Calculated properties

Q: What does HSE06 ΔSCF on r2SCAN geometries give for the O atom (of those within 4 Å) whose 1s level changes most at interstitial H (charge -1) in amorphous InGaZnO4 of low density (4.75 g/cm³) (remark: not checked against measurements; a learned potential made the glass; without the cell's charged background, about 0.2 eV higher per unit of positive charge; some sites aren't minima in HSE06; some sites include a lasting rearrangement of the glass; most sites probably have a lower form)?
A: The ΔE_B(O 1s) relative to the O average in the defect-free film (mean of the 3 sites coordinated to 2 In, 1 Ga and 1 Zn) is -0.02 eV, the site-averaged oxygen 1s core-electron binding energy shift (ΔCEBE) for the 4 sites bonded to 2 indium and 1 zinc atoms, relative to the oxygen mean in the defect-free film is -0.80 eV and the ΔE_B(O 1s) relative to the O average in the defect-free film (mean of the 7 sites coordinated to 1 In, 1 Ga and 1 Zn) is -0.72 eV.